Computed values

[DFT (r2SCAN)] RbKNaAuF6 (space group F-43m): volume = 16.0 Å^3/atom
[DFT-LDA] BiSc₃O (space group Pm3̄m, #221): volume = 16.9 Å^3/atom
[EAM (force field)] CoMoTa (space group P3m1, #156): volume = 15.1 Å^3/atom
[DFT (PBEsol)] Mg₄CaBaAs₄ (space group Cmme, #67): volume = 23.9 Å^3/atom
[MACE-MPA-0 (machine-learned potential)] AuNi (space group R3̄m, #166): volume = 14.8 Å^3/atom
[rev-vdW-DF2] Al₂Au₂Cd₂Sr (space group R3̄m, #166): volume = 22.6 Å^3/atom
[hybrid DFT (HSE06)] Sr₄Sb₂O (space group I4mm, #107): volume = 30.7 Å^3/atom
[hybrid DFT (HSE06)] TiGeO₄ (space group I4̄, #82): volume = 21.3 Å^3/atom
[DFT (r2SCAN)] Mo₆NbTi (space group P4/mmm, #123): volume = 15.9 Å^3/atom
[hybrid DFT (HSE06)] InZr₂N (space group P6₃/mmc, #194), +0.5% uniaxial strain parallel to [0001]: volume = 17.3 Å^3/atom
[PET-MAD-S 1.6 (machine-learned potential)] Sc₄Te₃Se (space group Cmmm, #65), -2.4% uniaxial strain parallel to [100]: volume = 23.9 Å^3/atom
[DFT (r2SCAN)] Ta4Co3Ir3Al6 (space group Fmm2), Fmm2 order with 50% unlike pairs: volume = 14.6 Å^3/atom